{"compound": "LaIrSi", "space_group": "P213", "system": "r2SCAN structure", "method": "DFT (PBEsol)", "product ρλ of resistivity and mean free path (constant mean free path) [×10⁻¹⁶ Ω m²]": 33.7}
{"compound": "gas-phase electron-impact dissociative ionization e + ScH3 → ScH2⁺ + H + 2e", "method": "PBE0-D3(BJ)//ωB97X-D3(BJ)", "remark": "not checked against measurements; a ground state's spin is unsure", "thermochemical threshold energy at 0 K [eV]": 9.58}
{"compound": "isolated Ru adatom on a monolayer of W grown pseudomorphically on Ru(0001)", "method": "r²SCAN+rVV10", "remark": "not checked against measurements; the added element's arrangement is assumed", "hopping diffusion barrier in the easiest direction [eV]": 0.389}
{"compound": "amorphous Ga-Zn-O with Ga:Zn = 1:1", "system": "O atom (neighbours Ga at 1.83 Å (which has 3 O), Ga at 1.87 Å (4 O), Zn at 2.04 Å (4 O); 1.96 Å from the defect) at an O vacancy holding one H (charge 0; as H on metal; the missing O was bonded to 2 Ga and 1 Zn; nearest metals Zn at 1.9 Å, Ga at 1.9 Å, Ga at 2.3 Å, Zn at 3.3 Å and Ga at 3.3 Å)", "method": "HSE06 on r²SCAN geometries", "remark": "not checked against measurements; a learned potential made the glass; this form is never the stable one in HSE06", "isotropic ¹⁷O hyperfine coupling [MHz]": -44.4, "principal ¹⁷O hyperfine value (smallest in size) [MHz]": -29.5, "principal ¹⁷O hyperfine value (middle in size) [MHz]": -30.2, "principal ¹⁷O hyperfine value (largest in size) [MHz]": -73.5}
{"compound": "a free-standing (110) film of 8 cation layers cut from polar orthorhombic (Pca21) HfO2", "system": "polar axis c, with 3 HCl taken up on each face per 36 Å² cell", "method": "r²SCAN+rVV10", "remark": "not checked against measurements; some molecules are loosely bound and turn easily; sensitive to the arrangement of H", "magnitude of the difference between its faces' vacuum levels [eV]": 0.18, "change in ionisation energy from the bare film (from the bulk band edge, mean of both faces) [eV]": 2.37}
{"compound": "low-density amorphous InGaZnO4 (4.75 g/cm³)", "system": "O atom (bonded to 2 In and 1 Zn; 3.49 Å from the defect) at an O vacancy holding two H (charge +2; as one H on metal and a hydroxyl; the missing O was bonded to 2 In and 1 Ga; nearest metals Ga at 1.7 Å, In at 2.0 Å, In at 2.3 Å, In at 3.6 Å and Zn at 4.6 Å)", "method": "HSE06 on r²SCAN geometries", "remark": "such values missed their lab check; a learned potential made the glass", "quadrupole coupling C_Q of ¹⁷O [MHz]": 4.95}
{"compound": "ordered Hf0.5Zr0.5O2", "space_group": "Pc", "system": "substitutional Ti on the Hf site, polar orthorhombic phase, Hf and Zr in alternate (001) planes, charge +1, spin 1/2, about C1 symmetry, nucleus: O with 2 Hf at 2.06 to 2.12 Å and 1 Zr at 2.18 Å, 2.72 Å from the atom with the most spin", "method": "PBEsol on HSE06 geometries", "remark": "a lower, rearranged state exists", "isotropic ¹⁷O hyperfine coupling a [MHz]": -4.50, "axial ¹⁷O hyperfine coupling b (A∥ = a + 2b) [MHz]": -10.1, "quadrupole coupling eQVzz/h of ¹⁷O [MHz]": 0.73, "net spin on the atom (in its Voronoi cell) [electrons]": 0.064}
{"compound": "reaction Cu(dmap)* + H* → Cu* + Hdmap* on Cu(111)", "system": "Hdmap: 1-dimethylamino-2-propanol, dmap: 1-dimethylamino-2-propoxide", "method": "r²SCAN+rVV10//rev-vdW-DF2", "remark": "the same calculation in rev-vdW-DF2 missed its lab check; the saddle is only one stage's, and another may be higher; DFT didn't follow the whole path", "activation barrier from the separately adsorbed reactants [eV]": 1.13}
{"compound": "the gas-phase dissociation InCl2I⁺ → InCl2 + I⁺", "method": "ωB97M-V//ωB97X-D3(BJ)", "remark": "not checked against measurements", "dissociation energy at 0 K [eV]": 3.23}
{"compound": "amorphous SiO2 with 4.1 OH groups/nm²", "system": "intact adsorbed BuNH2, surface coverage 0.69 nm⁻²", "method": "r²SCAN on r²SCAN+rVV10 geometries", "remark": "one small patch, and a learned potential made the glass; the surface is metastable, as it has a lower form", "shift of the vacuum level by the adsorbate (relative to the adsorbate-free surface) [eV]": -0.07}
{"compound": "amorphous In-Zn-O with In:Zn = 1:3", "system": "H atom (neighbours Zn at 1.63 Å (which has 3 O), Zn at 1.86 Å (3 O), In at 2.30 Å (5 O); nearest O at 2.76 and 2.89 Å; H at 1.98 Å) at an O vacancy holding two H (charge +1; as two H on metals; the missing O was bonded to 1 In and 3 Zn; nearest metals Zn at 1.9 Å, Zn at 2.1 Å, Zn at 2.2 Å, In at 2.4 Å and Zn at 3.0 Å)", "method": "HSE06 on r²SCAN geometries", "remark": "a learned potential made the glass; the structure isn't a minimum in HSE06; this form is never the stable one in HSE06", "isotropic ¹H hyperfine coupling [MHz]": 253, "principal ¹H hyperfine value (smallest in size) [MHz]": 250, "principal ¹H hyperfine value (middle in size) [MHz]": 251, "principal ¹H hyperfine value (largest in size) [MHz]": 257}
{"compound": "gas-phase ligand-exchange reaction Rh(CH2CHCH2)(CO)2 + SiH2Cl2 → RhCl(CO)2 + SiH2ClCH2CHCH2", "method": "CCSD(T)//ωB97X-D3(BJ)", "remark": "not checked against measurements", "reaction enthalpy at 298 K [kJ/mol]": 123.1}
{"compound": "amorphous In-Zn oxide (In:Zn = 5:1)", "system": "O atom (bonded to 1 In and 2 Zn; 3.73 Å from the defect) at an O vacancy (charge +2; the missing O was bonded to 1 In and 2 Zn; nearest metals In at 2.4 Å, Zn at 2.4 Å, Zn at 2.7 Å, In at 3.6 Å and In at 3.7 Å)", "method": "r2SCAN meta-GGA", "remark": "not checked against measurements; a learned potential made the glass; without the cell's charged background, about 0.2 eV higher per unit of positive charge; with the core hole its sign may differ", "initial-state O 1s binding-energy shift (relative to its element's mean in the defect-free film) [eV]": 0.04, "initial-state O 1s binding-energy shift (relative to the same atom without the defect) [eV]": 0.58}
{"compound": "Si2N2O", "space_group": "Cmc21", "system": "oxygen–silicon divacancy, charge -1, spin 1/2, about C1 symmetry, nucleus: N with 3 Si at 1.71 to 1.76 Å, 2.66 Å from the atom with the most spin", "method": "HSE06 hybrid DFT", "isotropic ¹⁴N hyperfine coupling a [MHz]": 7.88, "axial ¹⁴N hyperfine coupling b (A∥ = a + 2b) [MHz]": 2.43, "quadrupole coupling eQVzz/h of ¹⁴N [MHz]": -2.20, "field-gradient asymmetry η": 0.08, "net spin on the atom (in its Voronoi cell) [electrons]": 0.041, "net s spin on the atom (in its PAW sphere) [electrons]": 0.003}
{"compound": "splitting of the Si–Si linkage in Si(SiH3)F2-SiH3 (a molecular model of silicon) by the combined action of HF and ethanoic acid in water", "system": "explicit solvation by 3 extra waters, 1 molar etchant in preassociated form, associative channel", "method": "r²SCAN-D4/SMD//B3LYP-D4", "remark": "this method missed its lab check; in ωB97M-V/SMD it lies below a neighboring minimum, so is no barrier from that side", "Gibbs energy of the third transition state relative to the separated reactants (2 H transfers, 25 °C) [kJ/mol]": 61.7}
{"compound": "antipolar Pbca-Hf0.5Zr0.5O2 with 18.8% of the host cations replaced by antimony and 4.69% of the oxygen sites left vacant to compensate", "system": "relaxed lattice parameters and positions (zero stress), one Hf13Zr13Sb6O61 SQS, no configurational averaging", "method": "HSE06 on r²SCAN+rVV10 geometries", "remark": "not checked against measurements; the antipolar phase is strongly distorted", "highest filled level relative to the polar Pca21 phase's (aligned at the anions) [eV]": 0.37, "lowest empty level relative to the polar Pca21 phase's (aligned at the anions) [eV]": -0.12}